Computed values

According to r2SCAN+U, IrNiSbO6 (P4_2nm) has a magnetic moment of 0.00 μB/atom.
According to r²SCAN, Y2Pd2O7 (Fd-3m) has a magnetic moment of 0.00 μB/atom.
At the r²SCAN level, TiMn2O6 (P4_2/mnm) shows a magnetic moment of 0.00 μB/atom.
According to r²SCAN, Mn2TlAs2 (I4/mmm) has a magnetic moment of 0.00 μB/atom.